- gas-phase dissociative ionization e⁻ + Sn(tBu)(NMe2)3 → Sn(tBu)(NMe2)2 + NMe2⁺ (rearranged) + 2 e⁻: ωB97M-V//ωB97X-D3(BJ) (remark: not checked against measurements) thermodynamic threshold energy at 0 K 8.25 eV